compound, system, method, remark, "Hf 4f7/2 BE (vs. E_vac of the adsorbate-free surface, one-point calibration to experiment) [eV]"
bare monoclinic HfO2(-111), "surface Hf atom (bonded to 5 O, and to Cl of the adsorbate; 0.7 Å below the adsorbate-free surface's top heavy atom) beside the adsorbed product of the step SiCl3* → SiCl2* + Cl* (earlier: Si2Cl6 dissociates at its bond to SiCl3; SiCl3 = trichlorosilyl), coverage 0.76 per nm²", r²SCAN ΔSCF on r²SCAN+rVV10 geometries, "its lab check passed, but had no case like this; its calibration, in a metal, may not carry over; the product may have lower forms; less sure for a transition metal in a compound", 21.44